Calculated properties

crystal, space group, case, functional, remark, result
CaF2, Fm-3m, "La on Ca's site next to interstitial H, charge 0, atom: Ca with 8 F at 2.34 to 2.42 Å, 2.7 Å from the defect", r2SCAN ΔSCF, "such values missed their lab check, which had only other elements", Ca 2p core-electron binding energy shift (ΔCEBE) relative to the pristine lattice -0.17 eV; initial-state term of ΔEB(Ca 2p) (defective minus perfect crystal) 0.13 eV; ΔEB(Ca 2p) due to final-state effects (vs. the pristine host) -0.30 eV
hexagonal gallium nitride, -, "Si substituting for Ga adjacent to Ca substituting for Ga, charge 0, atom: Ca with 4 N at 2.21 to 2.26 Å, part of the defect", r2SCAN ΔSCF, "such values missed their lab check, which had only other elements", ΔEB(Ca 2p) relative to Ca_Ga (q = -1) 0.55 eV; initial-state contribution to the Ca 2p core-level shift relative to substitutional Ca on the Ga site in charge state -1 0.54 eV; final-state relaxation contribution to the Ca 2p BE shift (reference: Ca on the Ga sublattice at charge -1) 0.01 eV
monoclinic ZrO2, P21/c, "Ca on Zr's site next to N on O's site, charge +3, on the O site with 3 Zr at 2.05 to 2.16 Å, atom: Ca with 6 O at 2.15 to 2.35 Å, part of the defect", r2SCAN ΔSCF, "such values missed their lab check, which had only other elements", ΔEB(Ca 2p) relative to Ca_Zr (q = -2) 1.33 eV; initial-state contribution to the Ca 2p core-level shift relative to substitutional Ca on the Zr site in charge state -2 1.34 eV; final-state relaxation contribution to the Ca 2p BE shift (reference: Ca on the Zr sublattice at charge -2) -0.01 eV